MoTaB₂ in #38 by DFT-r2SCAN -> εd of occupied Ta states -3.90 eV